Calculated properties

| compound | system | method | remark | result |
|---|---|---|---|---|
| pristine (100) surface of TiN | reaction [C3H7Cl2Si]* + MoCl5 → Cl* + [C3H7Cl2Si]MoCl4* at a full inhibitor layer of trichloro(propyl)silane (bound by Si(nPr)Cl3 → SiC3H7Cl2* + Cl*; 1.7 per nm²), at a gas pressure of 10 Pa, in a 1.78 nm² simulation cell | transition-state theory on optB88-vdW//r2SCAN+rVV10 | not checked against measurements; from a constrained structure, not a true saddle; in the adsorbed product the ligand only bridges to the surface; no saddle was found; the product can fall back, so it assumes a further step that takes 1 s; with estimated vibrations | log10 of the net rate per site in s⁻¹, ignoring competing reactions (250 °C) -3.3; log10 of the net rate per site in s⁻¹, ignoring competing reactions (400 °C) -2.5; log10 of the net rate per site in s⁻¹, ignoring competing reactions (550 °C) -2.1 |
| bare Ru(10-10) | reaction MoOCl4 → MoOCl3* + Cl*, 0.92 nm² cell, gas at 10 Pa | transition-state theory on r2SCAN+rVV10 | this method missed its lab check on sticking probabilities; a bond of the adsorbed molecule is much longer than in the gas; other bonds change too; r2SCAN+rVV10's magnetism here may be an artefact | log10 of the net rate per site in s⁻¹, ignoring competing reactions (150 °C) 4.2; log10 of the net rate per site in s⁻¹, ignoring competing reactions (250 °C) 4.2; log10 of the net rate per site in s⁻¹, ignoring competing reactions (350 °C) 4.1; log10 of the net rate per site in s⁻¹, ignoring competing reactions (450 °C) 4.1 |
| model ruthenium native oxide, disordered RuO2 on Ru(0001), OH density 3.8 per nm² | reaction AlMe3 → AlMe2* + Me* (AlMe3 = trimethylaluminium), at a gas pressure of 10 Pa, in a 1.57 nm² simulation cell | transition-state theory on optB88-vdW//r2SCAN+rVV10 | r2SCAN+rVV10 missed its lab check on sticking probabilities; a lower, reacted state exists; includes a change of the surface's moments; includes a rearrangement of the surface; its electronic state is in doubt; no saddle was found; one patch of a glass that a learned potential made; the product can fall back, so it assumes a further step that takes 1 s | log10 of the net rate per site in s⁻¹, ignoring competing reactions (150 °C) 4.5; log10 of the net rate per site in s⁻¹, ignoring competing reactions (250 °C) 4.4; log10 of the net rate per site in s⁻¹, ignoring competing reactions (350 °C) 2.3; log10 of the net rate per site in s⁻¹, ignoring competing reactions (450 °C) -0.1 |
| β-Si3N4(0001) with 6.0 Si-H/nm² and 6.0 NH/nm² | reaction Ru(tmm)(CO)3 → Ru(tmm)(CO)2* + CO (Ru(tmm)(CO)3 = tricarbonyl(trimethylenemethane)ruthenium), at a gas pressure of 10 Pa, in a 1.50 nm² simulation cell | transition-state theory on rev-vdW-DF2//r2SCAN+rVV10 | this method missed its lab check on sticking probabilities; from a constrained structure, not a true saddle; with estimated vibrations | log10 of the net rate per site in s⁻¹, ignoring competing reactions (150 °C) -16.6; log10 of the net rate per site in s⁻¹, ignoring competing reactions (250 °C) -13.8; log10 of the net rate per site in s⁻¹, ignoring competing reactions (350 °C) -11.8; log10 of the net rate per site in s⁻¹, ignoring competing reactions (450 °C) -10.3 |
| bare W(110) slab | reaction MoCl5 → MoCl5* (between the inhibitors) at a full inhibitor layer of CF3C2H4SH (bound by CF3C2H4SH → C3H4SF3* + ½ H2; 6.1 per nm²), less one molecule per cell,, at a gas pressure of 10 Pa, in a 1.48 nm² simulation cell | transition-state theory on r2SCAN+rVV10 | not checked against measurements; from a constrained structure, not a true saddle; the inhibitors move aside, over an unknown barrier; the reference layer relaxed to a lower form; the top may be a constrained point on the way into the layer; with estimated vibrations | log10 of the net rate per site in s⁻¹, ignoring competing reactions (250 °C) -8.2; log10 of the net rate per site in s⁻¹, ignoring competing reactions (400 °C) -6.6; log10 of the net rate per site in s⁻¹, ignoring competing reactions (550 °C) -5.6 |
| w-CoO(0001) with a bridging OH density of 5.7 × 10¹⁴ cm⁻² (Co native oxide model) | reaction O-H* + Ru(EtCp)2 → O-Ru(EtCp)* + EtCpH (Ru(EtCp)2 = bis(ethylcyclopentadienyl)ruthenium) at a full inhibitor layer of (dimethylamino)trimethylsilane (bound by SiMe3(NMe2) + H* → SiC3H9* + C2H7N; 2.8 per nm²), less one molecule per cell,, at a gas pressure of 10 Pa, in a 1.40 nm² simulation cell | transition-state theory on optB88-vdW//r2SCAN+rVV10 | not checked against measurements; this method nearly closes the oxide's gap; with estimated vibrations | log10 of the net rate per site in s⁻¹, ignoring competing reactions (150 °C) -17.0; log10 of the net rate per site in s⁻¹, ignoring competing reactions (250 °C) -13.9; log10 of the net rate per site in s⁻¹, ignoring competing reactions (350 °C) -11.8 |
| amorphous HfO2 surface bearing 6.7 OH groups per nm² | reaction O-H* + Hf(OiPr)4 → O-Hf(OiPr)3* + iPrOH (Hf(OiPr)4 = tetraisopropoxohafnium) at a full inhibitor layer of (dimethylamino)trimethylsilane (bound by SiMe3(NMe2) + H* → SiC3H9* + C2H7N; 2.5 per nm²), less one molecule per cell,, at a gas pressure of 10 Pa, in a 1.19 nm² simulation cell | transition-state theory on ωB97M-V//r2SCAN+rVV10 | not checked against measurements; one patch of a glass that a learned potential made; with estimated vibrations | log10 of the net rate per site in s⁻¹, ignoring competing reactions (150 °C) 4.1; log10 of the net rate per site in s⁻¹, ignoring competing reactions (250 °C) 4.0; log10 of the net rate per site in s⁻¹, ignoring competing reactions (350 °C) 3.7 |
| amorphous SiO2 surface bearing 4.1 OH groups per nm² | reaction [C7H5O2]* + MoCl5 → Cl* + [C7H5O2]MoCl4 at a full inhibitor layer of benzoic acid (bound by PhCOOH + OH* → C7H5O2* + H2O; 3.4 per nm²), at a gas pressure of 10 Pa, in a 1.45 nm² simulation cell | transition-state theory on rev-vdW-DF2//r2SCAN+rVV10 | not checked against measurements; one patch of a glass that a learned potential made; the slab has a lower form; with estimated vibrations | log10 of the net rate per site in s⁻¹, ignoring competing reactions (250 °C) -16.2; log10 of the net rate per site in s⁻¹, ignoring competing reactions (400 °C) -12.8; log10 of the net rate per site in s⁻¹, ignoring competing reactions (550 °C) -10.5 |
| bare Cu(110) slab | reaction [C4H9S]* + HfCl4 → Cl* + [C4H9S]HfCl3 at a full inhibitor layer of butanethiol (bound by BuSH → C4H9S* + ½ H2; 5.6 per nm²), at a gas pressure of 10 Pa, in a 1.08 nm² simulation cell | transition-state theory on optB88-vdW//r2SCAN+rVV10 | not checked against measurements; from a constrained structure, not a true saddle; the top may be a constrained point on the way into the layer; with estimated vibrations | log10 of the net rate per site in s⁻¹, ignoring competing reactions (150 °C) -19.2; log10 of the net rate per site in s⁻¹, ignoring competing reactions (250 °C) -15.7; log10 of the net rate per site in s⁻¹, ignoring competing reactions (350 °C) -13.2 |
| Mo(110)-(2×1)-O (0.5 ML, threefold hollow sites) | reaction Ru(tmm)(CO)3 → Ru(tmm)(CO)2* + CO* (Ru(tmm)(CO)3 = tricarbonyl(trimethylenemethane)ruthenium), at a gas pressure of 10 Pa, in a 1.12 nm² simulation cell | transition-state theory on r2SCAN+rVV10 | this method missed its lab check on sticking probabilities; a lower, reacted state exists; the product can fall back, so it assumes a further step that takes 1 s | log10 of the net rate per site in s⁻¹, ignoring competing reactions (150 °C) -1.1; log10 of the net rate per site in s⁻¹, ignoring competing reactions (250 °C) -3.9; log10 of the net rate per site in s⁻¹, ignoring competing reactions (350 °C) -5.7; log10 of the net rate per site in s⁻¹, ignoring competing reactions (450 °C) -7.0 |